Simulation summary

Compound  System  Functional  Remark  Defect-induced band shift relative to the Fermi level in cation plane 1 [eV]  Defect-induced band shift relative to the Fermi level in cation plane 2 [eV]  Defect-induced band shift relative to the Fermi level in cation plane 3 [eV]  Defect-induced band shift relative to the Fermi level in cation plane 4 [eV]  Defect-induced band shift relative to the Fermi level in cation plane 5 [eV]  Defect-induced band shift relative to the Fermi level in cation plane 6 [eV]
a shorted capacitor of polar (Pca21) Hf0.5Zr0.5O2 (001) between Ti-ended TiN(111) electrodes  8 cation planes thick, ordered alloy, rock-salt TiN strained to fit the film, abrupt single-domain model, polarization counted from cubic fluorite, polarized from bottom to top, with one O moved from the film's outermost layer into the electrode at the bottom interface, one per 79 Å², neutral cell, planes counted from the interface that the polarization points away from  r2SCAN+rVV10  not checked against measurements; an electrode reconstructed; the vacancy moved or changed its form; the defect is spread over several sites; the film became distorted at an interface  0.10  0.06  0.06  0.04  0.02  0.01